Computed values

compound, space group, case, functional, remark, result
GaB3N3As, Cm, at 4 GPa, rev-vdW-DF2, -, length of lattice vector a 13.28 Å; b-axis lattice constant 2.835 Å; unit-cell parameter c 5.083 Å; density 4.067 g/cm³; average nearest-neighbor distance 1.565 Å; minimum first-shell distance around N 1.422 Å
Hf2TaC3, C2/m, C2/m order with 50% unlike pairs, GGA-PBEsol, -, density of states within about 0.4 eV of the Fermi energy 0.219 states/eV per atom
BaSrHfTiO6, P4/nmm, same cell size and shape as BaSrHfZrO6, r²SCAN0, -, calculated minimum direct band gap 4.074 eV
MnTiO2Br2, Pmm2, -, rev-vdW-DF2, -, maximum local spin moment 4.302 μB
CaFeCoSb2, I-4m2, -, GGA-PBEsol, not the ground state, net spin moment 0.4 Bohr magnetons per atom
Si4GeC3, Cm, -1.5% uniaxial strain parallel to [010], GGA-PBE, -, length of lattice vector a 12.42 Å; b-axis lattice constant 3.170 Å; unit-cell parameter c 5.822 Å; density 3.612 g/cm³; average nearest-neighbor distance 1.960 Å; minimum first-shell distance around Si 1.901 Å
CrMoO6, -, 2D slab, LDA, -, electron band mass 0.88 mₑ
TaTiRu2Co2, Imm2, biaxially strained by -4.5% in the (010) plane, rev-vdW-DF2, -, mean atomic volume 13 Å³/atom
GeTiO2Te, I4mm, -, GGA-PBEsol, -, mean atomic volume 15 Å³/atom
AuSbPCl, P3m1, on the lattice of AuSbAsCl, PBE+D3(BJ), -, average nearest-neighbor distance 2.484 Å; P-site bond length averaged over the 4 nearest neighbours 2.476 Å
AlInGa2O6, R3, -, GGA-PBEsol, doubtful, hole eff. mass (directional harmonic avg.) 1.592 mₑ
Hf3GeSi2N8, Pm, -, PET-OMAD-S (machine-learned potential), -, mean atomic volume 13 Å³/atom
MnAuNiIn, P42/mmc, -, GGA-PBEsol, -, density 11.58 g/cm³; average nearest-neighbor distance 2.760 Å
double perovskite strontium aluminum tantalate, Fm-3m, -, GGA-PBEsol, doubtful, hole eff. mass (directional harmonic avg.) 1.108 mₑ
MgZnTe2, P4/mmm, -, GGA-PBE, -, C13 31.89 GPa; C33 80.26 GPa; C44 18.21 GPa; Poisson's ratio (Voigt–Reuss–Hill average) 0.311; polycrystalline longitudinal sound velocity 3.701 km s⁻¹; aggregate shear-wave velocity V_S 1.937 km s⁻¹
Pb4SSe2Te, Cm, -, GGA-PBEsol, doubtful, electron band mass 0.11 mₑ